Relaxed structures from a DFT study of an adlayer of CO on Al-terminated Ni2Al3(10-11)

They can include metastable forms and reference structures, such as a clean host or a free molecule. Learned potentials proposed many of the starting structures, and made any amorphous part.

A slab (Al60C18Ni30O18), relaxed in rev-vdW-DF2 with the first 50 atoms held:
126
Lattice="11.7163 0 0 -5.5533 10.3166 0 0 0 27.5" pbc="T T F"
Al 5.361 1.13 6
Al 1.908 3.193 6
Al -1.546 5.256 6
Al 6.716 7.32 6
Al 3.262 9.383 6
Al 2.685 0.572 6.107
Al 8.154 1.882 6.054
Al -0.769 2.635 6.107
Al 4.7 3.946 6.054
Al 7.493 4.698 6.107
Al 1.246 6.009 6.054
Al 4.039 6.762 6.107
Al -2.208 8.072 6.054
Al 0.585 8.825 6.107
Al 6.055 10.136 6.054
Ni 9.837 0.777 7.418
Ni 6.383 2.841 7.418
Ni 2.929 4.904 7.418
Ni -0.524 6.967 7.418
Ni -3.978 9.031 7.418
Ni 7.162 0.221 7.528
Ni 3.708 2.284 7.528
Ni 0.254 4.348 7.528
Ni -3.2 6.411 7.528
Ni 5.063 8.474 7.528
Al 2.598 0.427 8.839
Al -0.856 2.49 8.839
Al 7.407 4.553 8.839
Al 3.953 6.617 8.839
Al 0.499 8.68 8.839
Al 5.391 1.179 8.892
Al 8.184 1.932 8.946
Al 1.937 3.243 8.892
Al 4.73 3.995 8.946
Al -1.517 5.306 8.892
Al 1.276 6.059 8.946
Al 6.746 7.369 8.892
Al -2.178 8.122 8.946
Al 3.292 9.433 8.892
Al 6.085 10.185 8.946
Ni 7.074 0.074 10.257
Ni 3.62 2.138 10.257
Ni 0.166 4.201 10.257
Ni -3.287 6.264 10.257
Ni 4.975 8.328 10.257
Ni 0.945 1.582 10.366
Ni 9.207 3.645 10.366
Ni 5.753 5.708 10.366
Ni 2.299 7.771 10.366
Ni -1.155 9.835 10.366
Al 8.089 1.791 11.639
Al 1.239 5.888 11.643
Al 0.489 8.697 11.633
Al 5.416 1.25 11.736
Al -0.858 2.496 11.684
Al 4.599 3.869 11.683
Al 7.415 4.553 11.663
Al -1.457 5.361 11.71
Al 3.993 6.673 11.744
Al -2.248 7.981 11.671
Al 5.982 10.011 11.723
Al 2.617 0.451 11.757
Al 1.945 3.276 11.847
Al 6.8 7.405 11.77
Al 3.317 9.5 11.755
Ni 0.839 1.409 13.008
Ni 9.123 3.477 13.091
Ni 5.697 5.514 13.129
Ni -0.409 7.047 13.113
Ni 2.169 7.663 13.112
Ni 6.397 2.951 13.19
Ni 2.99 5.027 13.153
Ni -1.243 9.72 13.16
Ni 9.87 0.894 13.258
Ni -3.8 9.059 13.415
Al 8.022 1.74 14.448
Al -1.586 5.271 14.404
Al 0.619 8.909 14.395
Al 5.34 1.205 14.467
Al 7.509 4.606 14.458
Al 6.534 7.178 14.521
Al 3.33 9.355 14.494
Al -0.868 2.73 14.625
Al 1.08 5.948 14.615
Al 3.965 6.738 14.581
Al -1.901 7.883 14.638
Al 2.63 0.737 14.826
C 1.006 2.059 14.801
Al 4.636 3.935 14.843
Al 5.964 10.105 14.752
C 2.735 4.857 15.088
C 5.001 8.317 15.116
C -3.81 8.653 15.192
C 3.883 2.176 15.576
C -0.209 4.618 15.594
O 0.949 0.842 15.75
O 3.894 5.449 15.873
Al 1.983 3.291 15.984
O 5.254 9.198 16.224
O 4.944 1.491 16.254
C 8.166 4.594 16.342
C 7.791 1.755 16.433
O -3.892 8.643 16.424
C 0.421 9.111 16.37
C -1.654 7.207 16.532
C 1.362 6.631 16.556
C -1.132 2.201 16.732
O 0.342 4.086 16.672
C 6.337 6.718 16.704
C 3.291 9.34 16.655
C 3.247 0.028 16.948
C 5.538 3.712 16.898
O 8.537 4.61 17.442
O 0.377 9.362 17.495
O 7.594 1.628 17.559
O -1.602 6.906 17.643
O 1.579 6.558 17.679
O 10.503 1.806 17.797
O 6.001 6.688 17.791
O 3.134 9.222 17.785
C 2.469 3.004 18
O 5.581 3.748 18.038
O 3.242 0.038 18.089
O 2.937 2.836 19.02
O 3.658 5.865 19.919
C 3.908 6.858 20.408

A slab (Al60C18Ni30O18), relaxed in rev-vdW-DF2 with the first 50 atoms held:
126
Lattice="11.7163 0 0 -5.5533 10.3166 0 0 0 27.5" pbc="T T F"
Al 5.361 1.13 6
Al 1.908 3.193 6
Al -1.546 5.256 6
Al 6.716 7.32 6
Al 3.262 9.383 6
Al 2.685 0.572 6.107
Al 8.154 1.882 6.054
Al -0.769 2.635 6.107
Al 4.7 3.946 6.054
Al 7.493 4.698 6.107
Al 1.246 6.009 6.054
Al 4.039 6.762 6.107
Al -2.208 8.072 6.054
Al 0.585 8.825 6.107
Al 6.055 10.136 6.054
Ni 9.837 0.777 7.418
Ni 6.383 2.841 7.418
Ni 2.929 4.904 7.418
Ni -0.524 6.967 7.418
Ni -3.978 9.031 7.418
Ni 7.162 0.221 7.528
Ni 3.708 2.284 7.528
Ni 0.254 4.348 7.528
Ni -3.2 6.411 7.528
Ni 5.063 8.474 7.528
Al 2.598 0.427 8.839
Al -0.856 2.49 8.839
Al 7.407 4.553 8.839
Al 3.953 6.617 8.839
Al 0.499 8.68 8.839
Al 5.391 1.179 8.892
Al 8.184 1.932 8.946
Al 1.937 3.243 8.892
Al 4.73 3.995 8.946
Al -1.517 5.306 8.892
Al 1.276 6.059 8.946
Al 6.746 7.369 8.892
Al -2.178 8.122 8.946
Al 3.292 9.433 8.892
Al 6.085 10.185 8.946
Ni 7.074 0.074 10.257
Ni 3.62 2.138 10.257
Ni 0.166 4.201 10.257
Ni -3.287 6.264 10.257
Ni 4.975 8.328 10.257
Ni 0.945 1.582 10.366
Ni 9.207 3.645 10.366
Ni 5.753 5.708 10.366
Ni 2.299 7.771 10.366
Ni -1.155 9.835 10.366
Al 8.088 1.786 11.644
Al -2.255 7.968 11.645
Al 2.619 0.464 11.723
Al 5.415 1.245 11.736
Al -0.861 2.496 11.67
Al 4.623 3.876 11.674
Al 7.407 4.561 11.675
Al -1.455 5.365 11.694
Al 1.24 5.896 11.661
Al 3.985 6.66 11.738
Al 0.494 8.681 11.667
Al 5.992 10.018 11.685
Al 6.782 7.406 11.772
Al 3.302 9.479 11.797
Al 1.96 3.275 11.872
Ni 0.832 1.43 13.031
Ni 9.116 3.51 13.104
Ni 2.177 7.658 13.133
Ni -1.245 9.676 13.129
Ni 9.842 0.872 13.207
Ni 6.43 2.923 13.204
Ni 3.007 5.032 13.185
Ni 5.709 5.543 13.172
Ni -0.461 7.014 13.203
Ni -3.869 9.075 13.182
Al -1.616 5.311 14.395
Al 0.571 8.812 14.441
Al 5.438 1.091 14.456
Al 8.082 1.766 14.504
Al -0.844 2.638 14.455
Al 7.465 4.624 14.503
Al 4.064 6.806 14.528
Al -2.24 7.99 14.528
Al 6 10.019 14.522
Al 2.547 0.598 14.609
Al 4.55 3.703 14.576
Al 1.149 5.919 14.582
Al 6.724 7.355 14.553
Al 3.287 9.406 14.623
C 0.904 1.971 15.02
C 2.774 4.801 15.2
C 5.072 8.399 15.237
C 3.846 1.884 15.549
O 0.941 0.596 15.716
Al 2.265 3.053 15.908
O 3.449 5.842 15.937
C -1.021 4.558 16.118
O 4.936 1.319 16.211
C 7.882 4.568 16.443
C 0.455 9.131 16.412
C 7.878 1.81 16.501
C -1.903 7.63 16.465
C 1.235 6.45 16.601
C 7.012 7.218 16.582
C 5.093 4.002 16.652
O 4.771 8.55 16.663
C 3.514 9.174 16.74
O -0.788 4.321 17.244
O 0.381 9.376 17.529
O 7.65 1.741 17.621
O 8.102 4.616 17.579
O -1.772 7.316 17.567
O 1.144 6.431 17.741
O 7.078 7.261 17.724
O 5.173 4.035 17.789
O 3.063 9.393 17.834
C 1.961 3.329 17.925
C 10.834 1.243 17.953
C 3.049 0.006 18.187
O -0.289 1.009 18.891
O 2.004 3.599 19.027
O 3.225 0.624 19.122
C 4.067 6.802 19.449
O 4.55 7.489 20.211
C 1.749 10.215 20.615
O 8.181 0.613 20.672

A slab (Al60C18Ni30O18), relaxed in rev-vdW-DF2 with the first 50 atoms held:
126
Lattice="11.7163 0 0 -5.5533 10.3166 0 0 0 27.5" pbc="T T F"
Al 5.361 1.13 6
Al 1.908 3.193 6
Al -1.546 5.256 6
Al 6.716 7.32 6
Al 3.262 9.383 6
Al 2.685 0.572 6.107
Al 8.154 1.882 6.054
Al -0.769 2.635 6.107
Al 4.7 3.946 6.054
Al 7.493 4.698 6.107
Al 1.246 6.009 6.054
Al 4.039 6.762 6.107
Al -2.208 8.072 6.054
Al 0.585 8.825 6.107
Al 6.055 10.136 6.054
Ni 9.837 0.777 7.418
Ni 6.383 2.841 7.418
Ni 2.929 4.904 7.418
Ni -0.524 6.967 7.418
Ni -3.978 9.031 7.418
Ni 7.162 0.221 7.528
Ni 3.708 2.284 7.528
Ni 0.254 4.348 7.528
Ni -3.2 6.411 7.528
Ni 5.063 8.474 7.528
Al 2.598 0.427 8.839
Al -0.856 2.49 8.839
Al 7.407 4.553 8.839
Al 3.953 6.617 8.839
Al 0.499 8.68 8.839
Al 5.391 1.179 8.892
Al 8.184 1.932 8.946
Al 1.937 3.243 8.892
Al 4.73 3.995 8.946
Al -1.517 5.306 8.892
Al 1.276 6.059 8.946
Al 6.746 7.369 8.892
Al -2.178 8.122 8.946
Al 3.292 9.433 8.892
Al 6.085 10.185 8.946
Ni 7.074 0.074 10.257
Ni 3.62 2.138 10.257
Ni 0.166 4.201 10.257
Ni -3.287 6.264 10.257
Ni 4.975 8.328 10.257
Ni 0.945 1.582 10.366
Ni 9.207 3.645 10.366
Ni 5.753 5.708 10.366
Ni 2.299 7.771 10.366
Ni -1.155 9.835 10.366
Al 8.07 1.786 11.638
Al 1.241 5.882 11.635
Al 0.499 8.706 11.644
Al -0.875 2.503 11.677
Al 4.605 3.864 11.676
Al 7.402 4.547 11.671
Al -1.457 5.357 11.7
Al -2.235 7.988 11.68
Al 3.317 9.504 11.745
Al 5.982 10.017 11.739
Al 2.62 0.447 11.758
Al 5.391 1.23 11.787
Al 1.954 3.288 11.815
Al 4.011 6.682 11.753
Al 6.817 7.41 11.77
Ni 0.836 1.457 12.986
Ni 9.076 3.464 13.083
Ni 3 5.026 13.147
Ni 5.7 5.524 13.12
Ni -0.399 7.027 13.083
Ni 2.194 7.619 13.111
Ni 6.336 2.927 13.239
Ni -1.228 9.73 13.167
Ni 9.906 0.882 13.255
Ni -3.758 9.079 13.563
Al 8.07 1.711 14.433
Al -1.696 5.281 14.361
Al 0.651 8.832 14.406
Al 3.383 9.299 14.441
Al 5.519 1.035 14.545
Al 7.443 4.597 14.48
Al 6.631 7.263 14.469
Al 2.66 1.054 14.644
Al -0.917 2.792 14.621
Al 1.076 5.971 14.649
Al -1.9 7.843 14.602
Al 4.067 6.646 14.66
C 0.966 2.178 14.778
Al 4.521 3.747 14.763
Al 5.99 10.174 14.798
C 2.749 4.861 15.06
C 5.023 8.284 15.158
C -3.57 9.081 15.352
C -0.271 4.731 15.55
O 0.985 0.991 15.704
O 3.993 5.24 15.851
C 3.682 2.261 16.032
Al 1.628 3.559 16.037
O 5.372 9.184 16.212
C 7.816 1.761 16.41
C 7.949 4.46 16.399
C -1.756 6.929 16.401
C 0.263 8.856 16.37
C 4.797 1.443 16.487
C 6.668 6.905 16.548
O -3.4 9.1 16.537
C 1.525 6.588 16.616
C 3.17 9.358 16.558
C -1.134 2.289 16.742
O 0.103 4.235 16.78
O 2.849 2.752 17.012
O 7.641 1.662 17.541
O 8.329 4.469 17.488
O -1.754 6.649 17.524
O 0.114 9.002 17.502
O 5.066 1.185 17.64
O 1.863 6.523 17.707
O 6.444 6.735 17.651
O 2.98 9.279 17.681
O 10.523 1.837 17.785
C 5.174 4.049 18.456
C 2.45 0.742 19.311
O 4.622 4.231 19.429
C 5.412 8.959 19.8
O 2.612 1.532 20.109
O 5.385 10.036 20.151

A slab (Al60C18Ni30O18), relaxed in rev-vdW-DF2 with the first 50 atoms held:
126
Lattice="11.7163 0 0 -5.5533 10.3166 0 0 0 27.5" pbc="T T F"
Al 5.361 1.13 6
Al 1.908 3.193 6
Al -1.546 5.256 6
Al 6.716 7.32 6
Al 3.262 9.383 6
Al 2.685 0.572 6.108
Al 8.154 1.882 6.054
Al -0.769 2.635 6.108
Al 4.7 3.946 6.054
Al 7.493 4.698 6.108
Al 1.246 6.009 6.054
Al 4.039 6.762 6.108
Al -2.208 8.072 6.054
Al 0.585 8.825 6.108
Al 6.055 10.136 6.054
Ni 9.837 0.777 7.418
Ni 6.383 2.841 7.418
Ni 2.929 4.904 7.418
Ni -0.524 6.967 7.418
Ni -3.978 9.031 7.418
Ni 7.162 0.221 7.528
Ni 3.708 2.284 7.528
Ni 0.254 4.348 7.528
Ni -3.2 6.411 7.528
Ni 5.063 8.474 7.528
Al 2.598 0.427 8.839
Al -0.856 2.49 8.839
Al 7.407 4.553 8.839
Al 3.953 6.617 8.839
Al 0.499 8.68 8.839
Al 5.391 1.179 8.892
Al 8.184 1.932 8.946
Al 1.937 3.243 8.892
Al 4.73 3.995 8.946
Al -1.517 5.306 8.892
Al 1.276 6.059 8.946
Al 6.746 7.369 8.892
Al -2.178 8.122 8.946
Al 3.292 9.433 8.892
Al 6.085 10.185 8.946
Ni 7.074 0.074 10.257
Ni 3.62 2.138 10.257
Ni 0.166 4.201 10.257
Ni -3.287 6.264 10.257
Ni 4.975 8.328 10.257
Ni 0.945 1.582 10.366
Ni 9.207 3.645 10.366
Ni 5.753 5.708 10.366
Ni 2.299 7.771 10.366
Ni -1.155 9.835 10.366
Al 3.94 6.601 11.648
Al 2.65 0.474 11.747
Al 5.425 1.206 11.748
Al 8.085 1.761 11.656
Al -0.857 2.492 11.659
Al 1.958 3.306 11.746
Al 4.634 3.808 11.69
Al 7.41 4.582 11.659
Al -1.491 5.383 11.711
Al 1.205 5.902 11.673
Al -2.264 7.992 11.733
Al 0.49 8.668 11.68
Al 3.361 9.499 11.692
Al 6.038 10.027 11.685
Al 6.788 7.406 11.859
Ni 6.475 2.913 13.043
Ni 5.608 5.532 13.018
Ni 0.886 1.446 13.119
Ni 9.061 3.48 13.069
Ni 2.243 7.645 13.119
Ni 9.882 0.897 13.222
Ni 3.003 4.984 13.24
Ni -1.198 9.728 13.243
Ni -0.431 7.019 13.253
Ni -3.835 9.153 13.37
Al -0.665 2.672 14.422
Al 2.043 3.179 14.437
Al -1.639 5.077 14.377
Al 3.28 9.434 14.374
Al 7.391 4.755 14.524
Al 4.063 6.834 14.454
Al 0.678 8.882 14.481
Al 5.294 1.218 14.567
Al 1.335 5.905 14.575
Al 5.979 10.167 14.575
Al 2.644 0.603 14.689
C 5.99 6.239 14.79
C 6.787 2.525 14.917
Al -2.04 8.111 14.85
Al 8.578 1.783 15.014
Al 7.064 7.798 15.111
C -0.704 6.573 15.223
C 3.685 2.264 15.272
Al 4.657 4.171 15.274
O 6.429 3.688 15.716
O 4.911 5.899 15.836
C -2.992 5.983 15.908
O 0.361 6.335 16.062
C 3.771 8.729 16.142
C -1.573 3.058 16.184
O 3.8 3.082 16.429
C 1.349 3.418 16.394
C 11.465 0.451 16.495
C 0.894 8.561 16.506
C 2.387 0.537 16.715
C 5.349 0.764 16.654
C -1.91 8.497 16.83
C 8.456 0.976 16.905
O -3.088 5.751 17.076
C 6.901 8.053 17.14
O -1.634 3.418 17.305
O 3.962 8.415 17.252
O 1.022 3.613 17.473
O 11.292 0.588 17.634
O 1.145 8.573 17.626
O 2.473 0.889 17.81
O 5.381 1.076 17.756
O 8.3 0.734 18.01
O -1.827 8.297 17.962
C 2.905 5.816 18.133
O 6.821 8.176 18.268
C 6.422 4.418 18.801
O 7.06 3.535 19.115
O 3.137 5.787 19.242
O -0.341 5.814 19.404
C -1.329 5.512 19.87

A slab (Al60C18Ni30O18), relaxed in rev-vdW-DF2 with the first 50 atoms held:
126
Lattice="11.7163 0 0 -5.5533 10.3166 0 0 0 27.5" pbc="T T F"
Al 5.361 1.13 6
Al 1.908 3.193 6
Al -1.546 5.256 6
Al 6.716 7.32 6
Al 3.262 9.383 6
Al 2.685 0.572 6.108
Al 8.154 1.882 6.054
Al -0.769 2.635 6.108
Al 4.7 3.946 6.054
Al 7.493 4.698 6.108
Al 1.246 6.009 6.054
Al 4.039 6.762 6.108
Al -2.208 8.072 6.054
Al 0.585 8.825 6.108
Al 6.055 10.136 6.054
Ni 9.837 0.777 7.418
Ni 6.383 2.841 7.418
Ni 2.929 4.904 7.418
Ni -0.524 6.967 7.418
Ni -3.978 9.031 7.418
Ni 7.162 0.221 7.528
Ni 3.708 2.284 7.528
Ni 0.254 4.348 7.528
Ni -3.2 6.411 7.528
Ni 5.063 8.474 7.528
Al 2.598 0.427 8.839
Al -0.856 2.49 8.839
Al 7.407 4.553 8.839
Al 3.953 6.617 8.839
Al 0.499 8.68 8.839
Al 5.391 1.179 8.892
Al 8.184 1.932 8.946
Al 1.937 3.243 8.892
Al 4.73 3.995 8.946
Al -1.517 5.306 8.892
Al 1.276 6.059 8.946
Al 6.746 7.369 8.892
Al -2.178 8.122 8.946
Al 3.292 9.433 8.892
Al 6.085 10.185 8.946
Ni 7.074 0.074 10.257
Ni 3.62 2.138 10.257
Ni 0.166 4.201 10.257
Ni -3.287 6.264 10.257
Ni 4.975 8.328 10.257
Ni 0.945 1.582 10.366
Ni 9.207 3.645 10.366
Ni 5.753 5.708 10.366
Ni 2.299 7.771 10.366
Ni -1.155 9.835 10.366
Al -2.317 7.948 11.618
Al 2.621 0.452 11.712
Al 8.043 1.769 11.67
Al -0.773 2.487 11.733
Al 4.542 3.839 11.702
Al 7.389 4.615 11.7
Al 1.197 5.931 11.682
Al 3.959 6.63 11.698
Al 0.554 8.7 11.69
Al 3.345 9.542 11.744
Al 5.99 10.044 11.739
Al 5.397 1.214 11.781
Al -1.459 5.385 11.755
Al 6.719 7.389 11.818
Al 1.899 3.243 11.997
Ni 9.096 3.47 12.855
Ni -1.212 9.562 12.912
Ni 6.378 2.943 13.082
Ni 2.254 7.746 13.074
Ni -3.9 9.07 13.136
Ni 5.573 5.443 13.162
Ni 9.859 1.055 13.292
Ni 0.953 1.304 13.276
Ni 2.898 5.064 13.279
Ni -0.489 7.135 13.304
Al 4.068 6.889 14.41
Al 3.138 9.576 14.424
Al 5.715 0.719 14.49
C 9.601 2.95 14.534
Al -1.552 5.018 14.496
Al 0.995 5.825 14.468
Al -2.448 7.715 14.521
Al 6.81 6.882 14.583
C -0.668 8.89 14.608
Al 2.951 0.207 14.677
Al 7.559 4.272 14.654
Al 4.805 3.634 14.822
Al 6.516 9.549 14.911
Al 2.244 2.845 15.002
C 10.359 0.104 15.074
C 4.123 1.788 15.08
Al -0.473 2.043 15.066
C -3.121 6.003 15.123
C 2.85 5.487 15.316
Al 1.054 8.343 15.406
O 8.478 2.991 15.642
O -1.822 9.052 15.618
C 1.699 10.295 15.627
O 3.289 4.247 15.844
O 0.627 3.25 15.918
C 0.026 4.58 15.864
C 5.215 7.752 15.947
O 7.375 5.656 15.95
O 2.96 1.491 16.069
C 2.208 6.483 16.155
O 10.269 0.971 16.339
Al 8.531 1.375 16.366
C 5.653 3.709 16.812
C -4.587 9.875 16.873
O 7.212 0.491 17.042
C -0.374 5.037 17.057
O 5.101 7.717 17.134
O 2.172 6.559 17.397
C 0.509 8.258 17.5
O 6.022 3.609 17.883
O -4.482 9.966 18.001
O -0.786 5.451 18.067
O 8.938 2.428 18.443
C -3.623 6.898 18.44
O 0.091 8.415 18.542
C 4.169 1.24 18.991
O 7.874 6.057 19.17
C 3.645 9.463 19.273
O 3.66 0.303 19.376
C 9.031 2.821 19.508
O 3.201 8.569 19.81

A slab (Al60C19Ni30O19), relaxed in rev-vdW-DF2 with the first 50 atoms held:
128
Lattice="11.7163 0 0 -5.5533 10.3166 0 0 0 27.5" pbc="T T F"
Al 5.361 1.13 6
Al 1.908 3.193 6
Al -1.546 5.256 6
Al 6.716 7.32 6
Al 3.262 9.383 6
Al 2.685 0.572 6.107
Al 8.154 1.882 6.054
Al -0.769 2.635 6.107
Al 4.7 3.946 6.054
Al 7.493 4.698 6.107
Al 1.246 6.009 6.054
Al 4.039 6.762 6.107
Al -2.208 8.072 6.054
Al 0.585 8.825 6.107
Al 6.055 10.136 6.054
Ni 9.837 0.777 7.418
Ni 6.383 2.841 7.418
Ni 2.929 4.904 7.418
Ni -0.524 6.967 7.418
Ni -3.978 9.031 7.418
Ni 7.162 0.221 7.528
Ni 3.708 2.284 7.528
Ni 0.254 4.348 7.528
Ni -3.2 6.411 7.528
Ni 5.063 8.474 7.528
Al 2.598 0.427 8.839
Al -0.856 2.49 8.839
Al 7.407 4.553 8.839
Al 3.953 6.617 8.839
Al 0.499 8.68 8.839
Al 5.391 1.179 8.892
Al 8.184 1.932 8.946
Al 1.937 3.243 8.892
Al 4.73 3.995 8.946
Al -1.517 5.306 8.892
Al 1.276 6.059 8.946
Al 6.746 7.369 8.892
Al -2.178 8.122 8.946
Al 3.292 9.433 8.892
Al 6.085 10.185 8.946
Ni 7.074 0.074 10.257
Ni 3.62 2.138 10.257
Ni 0.166 4.201 10.257
Ni -3.287 6.264 10.257
Ni 4.975 8.328 10.257
Ni 0.945 1.582 10.366
Ni 9.207 3.645 10.366
Ni 5.753 5.708 10.366
Ni 2.299 7.771 10.366
Ni -1.155 9.835 10.366
Al 4.659 3.828 11.644
Al 2.58 0.448 11.693
Al 8.095 1.798 11.692
Al 7.392 4.577 11.688
Al 1.209 5.889 11.658
Al 3.997 6.686 11.736
Al 6.779 7.445 11.719
Al -2.287 7.966 11.688
Al 0.505 8.659 11.652
Al 3.312 9.516 11.698
Al 5.962 10.063 11.718
Al 5.425 1.226 11.837
Al -0.801 2.511 11.828
Al 1.978 3.263 11.755
Al -1.453 5.396 11.817
Ni 9.124 3.604 12.941
Ni -1.222 9.686 12.965
Ni 3.031 4.96 13.12
Ni 5.662 5.537 13.101
Ni 2.187 7.604 13.098
Ni -3.977 9.134 13.181
Ni 9.876 0.809 13.254
Ni 0.861 1.375 13.329
Ni 6.41 2.906 13.301
Ni -0.475 7.095 13.283
Al 3.536 9.033 14.29
Al 6.61 7.361 14.373
Al 2.824 0.587 14.497
Al 8.29 2.116 14.511
Al 1.867 3.27 14.46
Al 4.574 3.742 14.521
Al 1.303 5.917 14.521
Al 0.699 8.803 14.514
Al -2.28 8.121 14.584
Al 7.251 4.771 14.656
Al 4.032 6.408 14.721
C 9.15 4.259 14.802
C -0.798 10.163 14.819
Al 6.189 9.996 14.901
Al -1.204 5.601 15.023
C 9.34 0.472 15.217
Al 5.903 1.387 15.209
C 0.357 4.29 15.319
Al -0.673 2.504 15.393
C 5.044 8.068 15.594
C 3.567 2.215 15.733
O 9.314 3.098 15.726
O -1.907 9.623 15.692
C -3.664 6.996 15.834
C 8.074 0.512 15.902
O 10.552 0.715 15.957
O 1.462 3.949 16.198
C 4.348 4.945 16.283
C 1.996 6.351 16.465
C 0.543 8.605 16.552
C 7.05 4.467 16.685
O 5.019 8.284 16.831
O 3.42 2.131 16.927
C -4.643 9.773 16.934
O -3.592 7.1 17.03
C -1.067 5.833 17.119
O 7.914 0.564 17.16
C 6.124 1.496 17.328
C 0.301 2.548 17.33
O 4.259 4.807 17.444
O 2.221 6.528 17.58
O 0.294 8.758 17.657
O 7.235 4.521 17.809
O -4.198 9.837 17.973
O -0.823 5.639 18.214
O 5.9 1.735 18.423
O 0.545 2.539 18.443
C 9.17 2.699 19.413
C 3.566 9.116 19.433
O 4.528 9.688 19.617
C -1.847 8.669 19.976
O -1.723 9.768 20.226
O 8.615 2.328 20.328

A slab (Al60C19Ni30O19), relaxed in rev-vdW-DF2 with the first 50 atoms held:
128
Lattice="11.7163 0 0 -5.5533 10.3166 0 0 0 27.5" pbc="T T F"
Al 5.361 1.13 6
Al 1.908 3.193 6
Al -1.546 5.256 6
Al 6.716 7.32 6
Al 3.262 9.383 6
Al 2.685 0.572 6.107
Al 8.154 1.882 6.054
Al -0.769 2.635 6.107
Al 4.7 3.946 6.054
Al 7.493 4.698 6.107
Al 1.246 6.009 6.054
Al 4.039 6.762 6.107
Al -2.208 8.072 6.054
Al 0.585 8.825 6.107
Al 6.055 10.136 6.054
Ni 9.837 0.777 7.418
Ni 6.383 2.841 7.418
Ni 2.929 4.904 7.418
Ni -0.524 6.967 7.418
Ni -3.978 9.031 7.418
Ni 7.162 0.221 7.528
Ni 3.708 2.284 7.528
Ni 0.254 4.348 7.528
Ni -3.2 6.411 7.528
Ni 5.063 8.474 7.528
Al 2.598 0.427 8.839
Al -0.856 2.49 8.839
Al 7.407 4.553 8.839
Al 3.953 6.617 8.839
Al 0.499 8.68 8.839
Al 5.391 1.179 8.892
Al 8.184 1.932 8.946
Al 1.937 3.243 8.892
Al 4.73 3.995 8.946
Al -1.517 5.306 8.892
Al 1.276 6.059 8.946
Al 6.746 7.369 8.892
Al -2.178 8.122 8.946
Al 3.292 9.433 8.892
Al 6.085 10.185 8.946
Ni 7.074 0.074 10.257
Ni 3.62 2.138 10.257
Ni 0.166 4.201 10.257
Ni -3.287 6.264 10.257
Ni 4.975 8.328 10.257
Ni 0.945 1.582 10.366
Ni 9.207 3.645 10.366
Ni 5.753 5.708 10.366
Ni 2.299 7.771 10.366
Ni -1.155 9.835 10.366
Al 2.59 0.445 11.691
Al 8.075 1.809 11.678
Al 4.626 3.824 11.675
Al 7.407 4.58 11.699
Al 1.196 5.913 11.68
Al 3.992 6.688 11.726
Al 6.794 7.471 11.667
Al -2.255 7.954 11.694
Al 0.557 8.685 11.723
Al 3.313 9.54 11.657
Al 5.969 10.07 11.727
Al 5.412 1.222 11.809
Al -0.801 2.525 11.787
Al 1.959 3.269 11.784
Al -1.465 5.37 11.848
Ni 9.118 3.544 12.993
Ni -1.219 9.662 12.962
Ni 5.66 5.525 13.055
Ni 9.855 0.894 13.198
Ni 6.369 2.888 13.249
Ni 2.981 5.009 13.217
Ni 2.243 7.587 13.162
Ni -3.954 9.182 13.232
Ni 0.866 1.376 13.288
Ni -0.406 7.1 13.353
Al 3.782 9.059 14.123
Al 6.726 7.341 14.251
Al 2.86 0.568 14.521
Al 1.89 3.24 14.47
Al 8.065 1.94 14.568
Al 4.6 3.924 14.604
Al 7.28 4.721 14.591
Al 1.291 5.938 14.637
Al -2.288 8.151 14.61
Al 4.087 6.561 14.714
Al -0.98 2.526 14.848
C 9.195 4.206 14.843
Al 0.986 8.93 14.779
C -0.75 10.033 14.805
Al 5.46 1.535 15.042
Al -1.297 5.699 15.04
C 9.482 0.502 15.136
C 5.234 8.182 15.254
Al -5.327 10.087 15.297
C 3.409 2.401 15.65
C 2.703 10.295 15.613
O 9.111 3.028 15.729
O -1.862 9.595 15.733
O 10.587 0.92 15.917
C 0.464 3.469 15.997
C 7.558 6.497 15.986
C 5.897 4.236 16.239
O 5.698 8.795 16.4
C 1.619 5.913 16.624
C 4.218 6.365 16.721
C 1.319 8.888 16.822
O 3.36 2.256 16.897
O 2.466 9.915 16.894
C -1.248 5.95 17.077
C 5.579 1.393 17.248
O 0.551 3.294 17.182
O 7.608 6.602 17.153
C 1.246 0.303 17.256
O 6.055 4.062 17.395
O 1.657 5.632 17.739
O 4.511 6.608 17.802
O 0.909 8.487 17.86
O -1.271 5.919 18.213
O 5.684 1.095 18.334
O 1.51 0.257 18.352
C 8.732 2.479 18.641
O 9.641 2.983 19.097
C -1.73 8.799 19.524
O 4.787 9.955 19.477
O 3.553 4.003 19.724
C 4.004 9.156 19.669
C 3.017 3.022 19.91
O -1.233 9.009 20.52
